tetragonal Pb2HfZrO6 (lead hafnium zirconium oxide) (P4mm) | DFT (PBEsol) | lattice constant a 4.109 Å | lattice constant c 4.210 Å | density 9.113 g/cm³ | mean distance to the nearest neighbour 2.130 Å | mean distance from Hf to its 6 nearest neighbours 2.077 Å | mean distance from Zr to its 6 nearest neighbours 2.092 Å